Calculated properties

| Crystal | Space group | System | Theory | Remark | Result | experiment |
|---|---|---|---|---|---|---|
| VTaO4 | Cmmm | -1.2% uniaxial strain along [001] | DFT-PBE | - | spin polarisation near the Fermi level 90.47 %; maximum spin magnetic moment on a single atom 1.731 μB; energy relative to the unstrained structure 1.551 meV/atom; axial stress under uniaxial loading (tensile positive) -3.776 GPa | - |
| anti-Ruddlesden-Popper Sr4Sb2O | I4/mmm, No. 139 | - | PBE+D3(BJ) | - | calculated band gap 1.02 eV | - |
| F2 Ge1 | Pnma, No. 62 | -1.5% equibiaxial strain in (010) | PBE+D3(BJ) | - | unit-cell parameter a 8.297 angstrom; unit-cell edge length b 5.383 angstrom; lattice parameter c 4.295 angstrom; mass density 3.830 g/cc; mean NN distance 1.906 angstrom; minimum distance from Ge to its nearest neighbors 1.858 angstrom | unstrained F2 Ge1 (orthorhombic, P212121): density 3.64 g/cm³ (298 K) |
| Mg1 S1 Se1 Zn1 | R3m, No. 160 | - | r²SCAN+rVV10 | - | calculated smallest valence-to-conduction band gap at the same k-point 2.192 eV | - |
| ReMoO6 | P6/mmm | - | DFT-PBE | doubtful | electronic density of states near the Fermi level (within about 0.4 eV) 0.232 states/eV per atom | - |
| Hf1 Na2 O4 Sn1 | Cm, No. 8 | - | rev-vdW-DF2 | doubtful | reciprocal of the direction-averaged inverse hole effective mass 1.929 m0 | - |
| Y2SSe2 | P-6m2 | -1% biaxial strain in the (0001) plane | HSE06@PBE | - | calculated smallest valence-to-conduction band gap at the same k-point 2.623 eV | - |
| Ag10Cu2Sn3Sb | Pm | - | MACE-MPA-0 (machine-learned potential) | without LO-TO splitting | highest optical phonon frequency at Γ 141 cm^-1 | - |
| ordered Sn0.3Ge0.3Si0.4 | Imm2, No. 44 | - | DFT-r2SCAN | doubtful: it includes the strain energy of another functional's geometry | E_f 0.13 eV/atom | - |
| Se1 Te1 W1 | - | 2D sheet, biaxial in-plane strain ε = +1.2% | rev-vdW-DF2 | - | energy relative to the unstrained structure 3.660 meV/atom; mean normal membrane stress (tension positive) 1.431 N/m | - |
| Se4 Ta1 W1 | - | 2D sheet, +1% in-plane uniaxial strain perpendicular to the shortest lattice vector | DFT-PBE | - | electron work function 5.31 eV | - |
| ordered ZnS0.8Se0.2 | I-4m2, No. 119 | -2.4% equibiaxial strain in (001) | Stillinger-Weber (force field) | - | energy relative to the unstrained structure 7.586 meV/atom; mean in-plane stress σ∥ (positive = tensile) -2.676 GPa | - |